Li2CP2 (space group I4/mmm) by AM05 => V/N 24.0 Å³ per atom
gold indium antimonide (Au2In2Sb) (space group #164), +2% equibiaxial strain in (0001) by PBEsol => V/N 23.7 Å³ per atom